Simulation summary

3C-SiC (F-43m) with Sn on 0.926% of the C sites (4.5×10²⁰ cm⁻³) (periodic array of neutral dopants, at the undoped r2SCAN lattice, no spin-orbit coupling) was studied in LAK on r2SCAN geometries (remark: not checked against measurements), where its theoretical mean energy of the Sn p level in the gap (above the valence band edge) equals 0.83 eV, its theoretical bottom of the Sn p level in the gap (above the valence band edge) equals 0.78 eV, its theoretical top of the Sn p level in the gap (above the valence band edge) equals 0.89 eV, its occupancy of the Sn p level in the band gap equals 100 % and its share on Sn of the Sn p level in the gap equals 33 %.
3C-SiC:Sn (F-43m, [Sn] = 1.5×10²¹ cm⁻³, 3.12% of C sites) (neutral dopants on a regular lattice, r2SCAN cell of the dopant-free crystal, SOC off) was studied in r2SCAN (remark: not checked against measurements; the valence band edge is ill-defined), where its theoretical mean energy of the Sn p level in the gap (above the valence band edge) equals 0.71 eV, its theoretical bottom of the Sn p level in the gap (above the valence band edge) equals 0.33 eV, its theoretical top of the Sn p level in the gap (above the valence band edge) equals 1.00 eV, its occupancy of the Sn p level in the band gap equals 100 % and its share on Sn of the Sn p level in the gap equals 33 %.
3C-SiC:Sn (F-43m, [Sn] = 3.0×10²¹ cm⁻³, 6.25% of C sites) (neutral dopants on a regular lattice, r2SCAN cell of the dopant-free crystal, SOC off) was studied in TASK on r2SCAN geometries (remark: not checked against measurements; the doped cell is a semimetal; the valence band edge is ill-defined), where its theoretical mean energy of the Sn p level in the gap (above the valence band edge) equals 0.74 eV, its theoretical bottom of the Sn p level in the gap (above the valence band edge) equals 0.26 eV, its theoretical top of the Sn p level in the gap (above the valence band edge) equals 1.21 eV, its occupancy of the Sn p level in the band gap equals 100 % and its share on Sn of the Sn p level in the gap equals 34 %.
4H-SiC (P63mc) doped with 7.6×10²⁰ cm⁻³ Sn (1.56% of the C sublattice) (ordered neutral h-site dopants, 4 Si neighbors, undoped-host lattice (r2SCAN), site sym. 3m, w/o SOC) was studied in TASK on r2SCAN geometries (remark: not checked against measurements; another form is close in energy, and other methods may prefer it), where its theoretical mean energy of the Sn p level in the gap (above the valence band edge) equals 0.87 eV, its theoretical bottom of the Sn p level in the gap (above the valence band edge) equals 0.64 eV, its theoretical top of the Sn p level in the gap (above the valence band edge) equals 1.19 eV, its occupancy of the Sn p level in the band gap equals 100 % and its share on Sn of the Sn p level in the gap equals 33 %.